Simulation summary

Within PBEsol+DMFT, V2Nb3Ta2C7 (space group R3m) is found to have a largest screened d-shell local moment in the paramagnetic phase of 0.190 Bohr magnetons and a largest unscreened (instantaneous) d-shell local moment of 1.780 Bohr magnetons.
A manganese substitutional on iron in cubic perovskite SrFeO3 (space group Pm-3m, no. 221) (1 in every 8 substituted) was studied in PBEsol+DMFT, where its largest screened d-shell local moment in the paramagnetic phase equals 3.985 Bohr magnetons and its largest unscreened (instantaneous) d-shell local moment equals 4.112 Bohr magnetons.
A nitrogen substitutional on carbon (site 1 of 3) in zirconium niobium carbide Zr4NbC5 (space group R-3m, no. 166) (2.86% N doping) was studied in PBEsol+DMFT, where its largest screened d-shell local moment in the paramagnetic phase equals 0.098 Bohr magnetons and its largest unscreened (instantaneous) d-shell local moment equals 1.647 Bohr magnetons.
Within PBEsol+DMFT, a neutral Al-on-Zn antisite in ZnCrAlS4 (space group Imma) (28-atom cell) is found to have a largest screened d-shell local moment in the paramagnetic phase of 3.443 Bohr magnetons and a largest unscreened (instantaneous) d-shell local moment of 3.613 Bohr magnetons.
An iridium substitutional on cobalt in manganese cobalt silicide Mn3CoSi4 (space group R3, no. 146) (1 in every 4 substituted) was studied in PBEsol+DMFT, where its largest screened d-shell local moment in the paramagnetic phase equals 0.900 Bohr magnetons and its largest unscreened (instantaneous) d-shell local moment equals 2.066 Bohr magnetons.
Within PBEsol+DMFT, the (100) surface of NiTe (space group I4/m) (9.0 Å film) is found to have a largest screened d-shell local moment in the paramagnetic phase of 0.145 Bohr magnetons, a largest unscreened (instantaneous) d-shell local moment of 0.991 Bohr magnetons and a quasiparticle mass enhancement factor m*/mb of 1.358.
Within PBEsol+DMFT, the hafnium zirconium vanadium telluride HfZr2VTe8 (space group P2/m, no. 10) is found to have a largest screened d-shell local moment in the paramagnetic phase of 1.896 Bohr magnetons and a largest unscreened (instantaneous) d-shell local moment of 2.452 Bohr magnetons.
A gallium substitutional on silicon in iron cobalt silicide FeCoSi (space group Pnma, no. 62) (12.5% Ga doping) was studied in PBEsol+DMFT, where its largest screened d-shell local moment in the paramagnetic phase equals 1.468 Bohr magnetons and its largest unscreened (instantaneous) d-shell local moment equals 2.122 Bohr magnetons.
the lanthanum manganese rhodium phosphide LaMn3Rh3P4 (space group P-6m2, no. 187) was studied in PBEsol+DMFT, where its largest screened d-shell local moment in the paramagnetic phase equals 0.944 Bohr magnetons, its largest unscreened (instantaneous) d-shell local moment equals 2.142 Bohr magnetons and its quasiparticle mass enhancement factor m*/mb equals 2.065.
intermetallic MoPt6Ni5 (space group Cmmm, no. 65) was studied in PBEsol+DMFT, where its largest screened d-shell local moment in the paramagnetic phase equals 0.349 Bohr magnetons and its largest unscreened (instantaneous) d-shell local moment equals 1.778 Bohr magnetons.
A molybdenum substitutional on manganese (site 1 of 2) in manganese rhodium selenide Mn3Rh2Se8 (space group C2/m, no. 12) (1 in every 6 substituted) was studied in PBEsol+DMFT (remark: not the ground state), where its largest screened d-shell local moment in the paramagnetic phase equals 4.388 Bohr magnetons and its largest unscreened (instantaneous) d-shell local moment equals 4.444 Bohr magnetons.
A neutral indium-on-iron antisite in intermetallic TaFe4In (space group F-43m, no. 216) (supercell of 24 atoms) was studied in PBEsol+DMFT, where its largest screened d-shell local moment in the paramagnetic phase equals 1.162 Bohr magnetons and its largest unscreened (instantaneous) d-shell local moment equals 2.080 Bohr magnetons.
Within PBEsol+DMFT, intermetallic YTi2Ga2 (space group I4/mmm, no. 139) is found to have a largest screened d-shell local moment in the paramagnetic phase of 0.511 Bohr magnetons, a largest unscreened (instantaneous) d-shell local moment of 1.707 Bohr magnetons and a quasiparticle mass enhancement factor m*/mb of 1.441.
A ruthenium substitutional on gallium in MAX-phase Ti2GaN (1 in every 8 substituted) was studied in PBEsol+DMFT, where its largest screened d-shell local moment in the paramagnetic phase equals 0.126 Bohr magnetons and its largest unscreened (instantaneous) d-shell local moment equals 1.551 Bohr magnetons.
Within PBEsol+DMFT, the (11-20) facet of zirconium chromium aluminum carbide ZrCrAlC (space group P-6m2, no. 187) (6.1 Å thick) is found to have a largest screened d-shell local moment in the paramagnetic phase of 1.761 Bohr magnetons and a largest unscreened (instantaneous) d-shell local moment of 2.550 Bohr magnetons.
Within PBEsol+DMFT, Sc3MnS6 (space group R3) (remark: doubtful: the run may have ended in a false, metastable or unconverged electronic or spin state) is found to have a largest screened d-shell local moment in the paramagnetic phase of 4.025 Bohr magnetons and a largest unscreened (instantaneous) d-shell local moment of 4.134 Bohr magnetons.
A film with its surfaces parallel to the (100) planes of intermetallic Ti3PdAl2 (t_film ≈ 10 Å, surface ∥ parent {110}_tet) was studied in PBEsol+DMFT, where its largest screened d-shell local moment in the paramagnetic phase equals 0.606 Bohr magnetons, its largest unscreened (instantaneous) d-shell local moment equals 1.757 Bohr magnetons and its quasiparticle mass enhancement factor m*/mb equals 1.446.
the titanium selenide TiSe2 (space group R-3m, no. 166) was studied in PBEsol+DMFT, where its largest screened d-shell local moment in the paramagnetic phase equals 0.056 Bohr magnetons, its largest unscreened (instantaneous) d-shell local moment equals 1.466 Bohr magnetons and its quasiparticle mass enhancement factor m*/mb equals 1.099.
Within PBEsol+DMFT, the (110) facet of indium manganese zirconium selenide In2MnZr2Se6 (space group C2/m, no. 12) (10.9 Å thick) is found to have a largest screened d-shell local moment in the paramagnetic phase of 4.792 Bohr magnetons and a largest unscreened (instantaneous) d-shell local moment of 4.814 Bohr magnetons.
the zirconium vanadium carbide Zr2VC (space group P63/mmc, no. 194) was studied in PBEsol+DMFT, where its largest screened d-shell local moment in the paramagnetic phase equals 2.112 Bohr magnetons and its largest unscreened (instantaneous) d-shell local moment equals 2.759 Bohr magnetons.
Within PBEsol+DMFT, the lithium ruthenium bismuth oxide LiRuBi2O6 (space group R3, no. 146) (remark: not the ground state) is found to have a largest screened d-shell local moment in the paramagnetic phase of 2.304 Bohr magnetons and a largest unscreened (instantaneous) d-shell local moment of 2.626 Bohr magnetons.
The (110) surface of IrNiO4 (space group I41md) (8.8 Å film) was studied in PBEsol+DMFT, where its largest screened d-shell local moment in the paramagnetic phase equals 0.653 Bohr magnetons, its largest unscreened (instantaneous) d-shell local moment equals 1.405 Bohr magnetons and its quasiparticle mass enhancement factor m*/mb equals 1.435.
C1 N2 O3 Ti6 (space group C2/m, no. 12) was studied in PBEsol+DMFT, where its largest screened d-shell local moment in the paramagnetic phase equals 0.134 Bohr magnetons, its largest unscreened (instantaneous) d-shell local moment equals 1.484 Bohr magnetons and its quasiparticle mass enhancement factor m*/mb equals 1.227.
A nanosheet of manganese cobalt nickel selenide MnCoNiSe3 (space group P21/m, no. 11) (1L) was studied in PBEsol+DMFT, where its largest screened d-shell local moment in the paramagnetic phase equals 3.346 Bohr magnetons and its largest unscreened (instantaneous) d-shell local moment equals 3.584 Bohr magnetons.